{"compound": "Cd1 Se4 Te1 Zn4", "space_group": "Imm2, No. 44", "system": "(0 1 0) slab, 8.2 Å slab", "method": "DFT-PBEsol", "ionisation energy [eV]": 5.02}
{"compound": "Ga1 In1 S1 Te1", "space_group": "R3m, No. 160", "system": "two-dimensional structure, 3 layers thick", "method": "optB88-vdW", "remark": "doubtful", "ionisation energy [eV]": 6.20}
{"compound": "Cs4RbCuSb2", "space_group": "R-3m", "system": "(11-20) surface, 12.7 Å film", "method": "DFT-r2SCAN", "ionisation energy [eV]": 1.98}
{"compound": "Au1 P1 Sr1", "space_group": "P213, No. 198", "system": "(0 0 1) slab, 9.8 Å slab", "method": "DFT-PBEsol", "ionisation energy [eV]": 3.75}